First-principles data

bulk solid Fe(CO)₅, molecular crystal in the C2/c structure, primitive cell of 2 formula units; PBE0-D4//rev-vdW-DF2 (remark: the same calculation in rev-vdW-DF2 missed its lab check on differences between like compounds); magnitude of the static lattice energy (vibrations neglected) 59.9 kJ/mol; sublimation enthalpy ΔH_sub at 298 K 55.1 kJ/mol; dispersion component (D4) of the static energy of sublimation 65.5 kJ/mol